A sheet of HfTaNb2S8 in C2/m (1 layer) was studied in MS0 (remark: doubtful: it includes the strain energy of another functional's geometry), where its formation energy equals -1.16 eV per atom. Ga3Al2N2P3 in Cm, No. 8 was studied in DFT (PBEsol), where its formation energy equals -0.50 eV per atom. L21 CeCu2In was studied in DFT (r2SCAN) (remark: doubtful: it includes the strain energy of another functional's geometry), where its formation energy equals -0.28 eV per atom. A sheet of CoSeBr in Pmmn (1 layer) was studied in r2SCAN+rVV10, where its formation energy equals -0.46 eV per atom. A nanosheet of ZrSnSe4 in P2/c, No. 13 (1 layer) was studied in rev-vdW-DF2, where its formation energy equals -0.72 eV per atom. VIrGa in P-62m, No. 189 was studied in DFT (r2SCAN), where its formation energy equals -0.53 eV per atom. Within hybrid DFT (HSE06), Rb2NaIrBr6 in P-3m1, No. 164 is found to have a formation energy of -1.36 eV per atom. Within DFT (PBEsol), Sc2FePt in P4/mmm, No. 123 is found to have a formation energy of -0.70 eV per atom. Within DFT (LDA), L21 TaCo2Al (remark: doubtful: it includes the strain energy of another functional's geometry) is found to have a formation energy of -0.48 eV per atom. Cu4Ni in I4/m, No. 87 was studied in hybrid DFT (HSE06), where its formation energy equals 0.05 eV per atom. Within TM, La4InGa3O12 in P-1 (remark: doubtful: it includes the strain energy of another functional's geometry) is found to have a formation energy of -2.79 eV per atom. Au3Cu2 in C2/m was studied in DFT (r2SCAN), where its formation energy equals -0.03 eV per atom.